DFT results

Calculations on the band of the bend of SnH bonded to three Si (2 modes per cell) at the reacting site before the step H* + H* → H2(g) (at neighbouring atoms of two dimers in one row (Si-H and Sn-H)) on H-covered Si(001)-2×1 (2.4 nm² cell) with r2SCAN+rVV10 (remark: not checked against measurements) yield an infrared intensity (per cell, field normal to the surface) of 0.6 km/mol.
Calculations on the band of the O-H stretch of weakly hydrogen-bonded OH bonded to Si (3 modes per cell) at the reacting site after the step O-SiMe3* + SiCl4 → O-SiCl3* + SiMe3Cl (earlier: SiMe3(NMe2) binds at O-H and loses NMe2 as HNMe2) on hydroxylated (101) face of α-cristobalite SiO₂ with 4.9 OH nm⁻² present as single silanols (slab model with a cell area of 1.6 nm²) with rev-vdW-DF2 (remark: not checked against measurements; the product may have lower forms) yield an infrared intensity (per cell, field normal to the surface) of 91 km/mol.
Calculations on the band of the C-H stretch of CH2 bonded to C and N (mixed with the C-H stretch of CH3 bonded to N; the lower in wavenumber of 2 such; 4 modes per cell) at the reacting site after the step N-H* + Hf(NEtMe)4 → N-Hf(NEtMe)3* + HNEtMe on (0001) face of beta-Si₃N₄ carrying 6.0 NH₂ sites and 6.0 NH sites per nm² (slab model with a cell area of 1.5 nm²) with PBEsol (remark: not checked against measurements; the product may have lower forms) yield an infrared intensity (per cell, field normal to the surface) of 22 km/mol.